DFT results

formula  symmetry  method  result
SiSn  P3m1, trigonal  GGA-PBEsol  mean atomic volume 27 Å³ per atom
CuBGe4N4  P-43m  r²SCAN  hole effective mass (harmonic mean over directions) 0.930 m_0